First-principles data

silicon dioxide (SiO₂), film with its surfaces parallel to the (100) planes, roughly 8 Å in thickness, outermost O sites occupied by S by HSE06@PBE -> theoretical band gap 1.7 eV
Ga4AlSb5 [R3m], (11-20) surface, 8.7 Å film by PBE+D3 -> E_vac − E_VBM 4.4 eV
CaInAlO₄ [R3m] by PBEsol -> average electron effective mass 0.32 mₑ
dinickel boride (Ni₂B) [I4/mcm], B_Ni× center, supercell of 24 atoms, under boron-rich conditions by SevenNet-l3i5 (machine-learned potential) -> ΔEf 0.9 eV
WMo₃N₄ [P-6m2], V_Mo× center (site 2 of 2), 32 atoms per supercell by PBE -> density of states within about 0.4 eV of the Fermi energy 0.401 states/eV per atom
open-framework silicon (Si24), V_Si× center (site 1 of 3), 60 atoms per supercell by HSE03 -> maximum local spin moment 0.196 μB
Fe₄STe₃ [Fmm2] by PBE -> theoretical band gap 0.0 eV
Sc₃In₂N₅ [Immm] by PBEsol (remark: doubtful) -> average electron effective mass 0.46 mₑ